PET-MAD-S 1.6 (machine-learned potential) run on CsAu2F3 [Immm] finished: lowest q = 0 optical phonon frequency ν_opt (minus sign if imaginary) = -58.45 1/cm
PBEsol run on MgCdSSe [Pmm2], at 1 GPa (remark: without LO-TO splitting) finished: top zone-centre optical mode = 346 1/cm